Q: What does r2SCAN give for YHf₂N₃ (space group P-3m1)?
A: The ρλ product is 10.5 10⁻¹⁶ Ω m², the ρλ along the best axis is 10.4 10⁻¹⁶ Ω m², the worst-axis ρλ product is 10.7 10⁻¹⁶ Ω m² and the spin polarization of the current (negative for minority spin) is 0.00 %.

Task: estimate the HSE06 result for guanajuatite (Bi₂Se₃).
Answer: theoretical min. direct gap 1.54 eV and theoretical band gap with SOC 1.00 eV
As measured, Bi2Se3 (tetradymite, R-3m) has a band gap of 0.27 eV (298 K).

Task: estimate the HSE06 result for Cu₂ZnSiSe₄ (space group Pc).
Answer: magnetic moment per atom 0.00 μB per atom

Q: What does r2SCAN give for FeGaGe (space group I4mm)?
A: The volume is 13.6 Å³ per atom.

Q: What does r²SCAN+rVV10 give for CuHg₂AlSe₄(001) surface (space group I-42m) (against: water)?
A: The semi-local DFT ionization potential (IP) is 5.00 eV and the electron affinity (semilocal DFT) is 4.80 eV.

Q: What does r2SCAN give for BaLaGaO₄ (space group P2₁2₁2₁)?
A: The mass density is 6.34 g/cc, the ΔE vs. competing phases is -27 meV atom⁻¹ and the E_coh per atom is 5.85 eV/atom.

Q: What does r2SCAN give for the (11-24) surface of SrHgGe (space group P63mc)?
A: The γ_surf is 0.74 J m-2.

Q: What does G₀W₀@r²SCAN (with r²SCAN's spin-orbit coupling added) give for Ba₂Sn (space group Pnma)?
A: The theoretical minimum direct band gap (G0W0+SOC) is 0.41 eV and the theoretical G₀W₀+SOC gap difference E_g(direct) − E_g(fundamental) is 0.00 eV.

Q: What does r²SCAN+rVV10 give for Sr₅Mo₂N₇ (space group P-1)?
A: The theoretical min. direct gap is 1.41 eV.

Task: estimate the B3LYP result for HP3-SiS₂.
Answer: formation energy from the elements -0.69 eV/atom
As measured, SiS2 (Ibam) has a formation enthalpy of -250.6 kJ/mol (298 K).

Q: What does r²SCAN+rVV10 give for AgSn2As3 (space group Imm2) (no spin)?
A: The mass density is 5.76 g/cc, the E_coh per atom is 3.24 eV/atom and the DOS(E_F) is 0.09 per eV per atom.

Q: What does HSE06 with spin-orbit coupling where it matters, at 300 K give for ordered Sc₀.₅In₀.₅N (space group Pmc2₁)?
A: The HSE06 electron DOS mass is 0.35 mₑ.